Simulation summary

formula & symmetry & functional & formation energy from the elements [eV per atom] \\
\hline
Mn$_3$TeO$_6$ & R$\bar{3}$ & DFT (PBEsol) & -1.22 \\